Simulation summary

compound & space group & case & theory & vacuum work function [eV] \\
\hline
monoclinic Al1 Pt4 Si3(100) surface & Pm & top layer a half-occupied layer of Si, then 2 Pt & r2SCAN & 5.13 \\
tetragonal Ba1 Ge1 Mg1(100) surface & P4/nmm & top layer Ba1 Ge1 Mg1, then Ba1 Ge1 Mg1 & r2SCAN & 2.62 \\
tetragonal Ag1 Ca4 Mg3(001) surface & P4/mmm & top layer Ca, then Ag & r2SCAN & 2.94 \\
Mg4P6N12S & I-43m & (211) surface, ending in half a plane of N over N & r2SCAN & 5.64 \\
CoPt & Pmma & (001) surface, ending in Pt over Co & r2SCAN & 5.10 \\
GaV4S8 & F-43m & (100) surface, ending in 4 S over 2 V & r2SCAN & 5.04 \\
cubic Cd1 Nd1 Ni4(100) surface & F-43m & top layer a half-occupied layer of Nd, then 2 Ni & r2SCAN & 2.95 \\
antiperovskite Ti3InC(110) surface & - & top layer a half-occupied layer of Ti, then TiInC & r2SCAN & 3.62 \\
InGaO2 & R-3m & (0001) surface, ending in half a plane of In over O & r2SCAN & 3.94 \\
tetragonal Au2 Nb3(103) surface & I4/mmm & top layer Nb, then Au & r2SCAN & 4.07 \\
hP12-WB2(10-12) surface & P6_3/mmc & top layer W, then B & r2SCAN & 4.69 \\
hexagonal Al3 Ca2 Pd1(10-10) surface & P6_3/mmc & top layer Ca2Al, then 2 Al & r2SCAN & 2.95 \\
monoclinic Nb1 Sc2(001) surface & C2/m & top layer Sc, then ScNb & r2SCAN & 2.94 \\
orthorhombic Ga2 Ni1 Tm1(010) surface & Cmcm & top layer Tm, then 2 Ga & r2SCAN & 3.14 \\
tetragonal Ni2 P2 Sr1(001) surface & I4/mmm & top layer a half-occupied layer of Sr, then P & r2SCAN & 1.49 \\
EuRh2P2 & I4/mmm & (101) surface, ending in half a plane of Eu over Rh & r2SCAN & 3.18 \\
Ca3Au2Bi2 & Cmmm & (111) surface, ending in Au over Ca & r2SCAN+rVV10 & 3.64 \\
La4Bi3 & I-43d & (100) surface, ending in half a plane of La over 2 Bi & r2SCAN+rVV10 & 3.22 \\
hexagonal Gd1 Ni1 P1(0001) surface & P6_3/mmc & top layer NiP, then Gd & r2SCAN & 5.10 \\
tetragonal Hf2 In1(001) surface & I4/mmm & top layer Hf, then Hf & r2SCAN & 4.09 \\
rhombohedral Ba1 Ge7 P12(02-21) surface & R-3 & top layer P, then P & r2SCAN & 4.94 \\
orthorhombic La1 Pt1 Si2(010) surface & Cmcm & top layer a half-occupied layer of La, then Pt & r2SCAN & 1.85 \\
ScCo & Pm-3m & (100) surface, ending in Co over Sc & r2SCAN & 4.16 \\
orthorhombic As1 S5 Sc7(010) surface & Cmcm & top layer 2 Sc, then 2 S & r2SCAN & 3.83 \\